DFT results

Crystal & System & Method & Remark & E$_{ads}$ (negative for stable adsorption) [eV] \\
\hline
MoCl$_{5}$ adsorption on isolated single-layer h-BN without a substrate & intact molecule, surface coverage 0.74 nm^-2 & rev-vdW-DF2//r2SCAN+rVV10 & not checked against measurements & -0.46 \\